Simulation summary

PtV in P21/m | r2SCAN | mean distance from the Pt site to its 12 nearest neighbours: 2.712 Å
CuPtAg4 in C2/m | r2SCAN | mean distance from the Pt site to its 12 nearest neighbours: 2.825 Å